PET-OMat-S (machine-learned potential) run on Sn2CSi5 (Cmm2) (remark: without LO-TO splitting) finished: top zone-centre optical mode = 565 1/cm
r2SCAN+rVV10 run on Ba2HfTiO6 (Fm-3m) finished: calculated min. direct gap = 2.919 eV